CaMg2Zn9 (C2/m), (100) surface, 12.7 Å film by optB88-vdW => work function φ 3.56 eV
HfNb2Ga2 (P4/mbm), (100) surface, 7.0 Å film by HISS => work function φ 4.07 eV
monoclinic TaWS2Se2 (Cm), two-dimensional (2D) nanosheet, 3L by DFT (LDA) (remark: doubtful) => work function φ 6.00 eV
orthorhombic Pd5NiGeSi2(010) (Amm2), 5.6 Å thick layer by DFT (PBEsol) => work function φ 4.78 eV
tetragonal Y3ScAl4(110) (P4/mmm), 7.4 Å thick layer by DFT (r2SCAN) => work function φ 3.72 eV
monoclinic Ta5Mo3(010) (C2/m), 8.0 Å thick layer by r2SCAN+SOC => work function φ 3.83 eV
trigonal Co3PtNi2(11-20) (P3m1), 3.8 Å thick layer by DFT (r2SCAN) => work function φ 4.59 eV
tetragonal Ni3Si(100) (I4/mmm), 5.2 Å thick layer by HSE03 => work function φ 4.81 eV
tetragonal La3ScZn4(110) (P4/mmm), 7.4 Å thick layer by hybrid DFT (HSE06) => work function φ 3.22 eV
tetragonal V3Ru2(110) (P4/mmm), 4.2 Å thick layer by hybrid DFT (HSE06) => work function φ 4.69 eV
Sr6Pt2Pd (P-31m), (10-11) surface, 14.1 Å film by hybrid DFT (HSE06) => work function φ 2.56 eV
hexagonal Ni2SnSb(11-20) (P-6m2), 5.9 Å thick layer by r2SCAN+rVV10 => work function φ 4.61 eV
Nb2Co7, thin (001)-oriented layer, around 12 angstroms thick, outermost cobalt swapped out for nickel by DFT (r2SCAN) (remark: doubtful) => work function φ 4.77 eV
tetragonal Ta2Ru3IrAl2(110) (P4mm), 4.3 Å thick layer by hybrid DFT (HSE06) => work function φ 4.69 eV
TaMoSe4, neutral Mo_Ta defect in a sheet, cell size N_atoms = 36 by r2SCAN+SOC => work function φ 5.58 eV
hexagonal ScCo2(10-10) (P63/mmc), 12.4 Å thick layer by HSE03 => work function φ 3.49 eV
orthorhombic SrMgPd(100) (Pnma), 7.5 Å thick layer by DFT (r2SCAN) => work function φ 3.57 eV
monoclinic BaPdIn(001) (C2/m), 11.4 Å thick layer by DFT (PBEsol) => work function φ 2.28 eV
FeNiSe4 (C2/m), sheet, 2 layers by DFT (LDA) => work function φ 5.38 eV
tetragonal FeCoPt4Ni2(100) (I4/mmm), 9.5 Å thick layer by hybrid DFT (HSE06) (remark: doubtful) => work function φ 4.71 eV
rhombohedral Sc2GeS(10-10) (R-3m), 4.3 Å thick layer by DFT (r2SCAN) => work function φ 3.53 eV
orthorhombic La3FeC3(001) (Cmcm), 5.4 Å thick layer by DFT (r2SCAN) (remark: doubtful) => work function φ 2.61 eV
tetragonal HfZrSn(001) (P4/nmm), 7.9 Å thick layer by hybrid DFT (HSE06) => work function φ 3.70 eV
NbW8 (I4/mmm), (100) surface, 4.8 Å film by DFT (PBEsol) => work function φ 4.30 eV